Simulation summary

[rev-vdW-DF2//r²SCAN+rVV10] Cr(CO)₆ on hydroxylated α-quartz SiO₂(0001) with 9.7 geminal (Q2) silanols per nm², associative (non-dissociative) adsorption at 0.70 nm⁻² (remark: the same calculation in r2SCAN+rVV10 missed its lab check): binding energy to the surface (negative if bound) = -0.42 eV